{"formula": "Au2CuSn3", "sg": "R-3c", "xc": "DFT (PBE)", "density of states within about 0.4 eV of the Fermi level [states/eV per atom]": 0.342}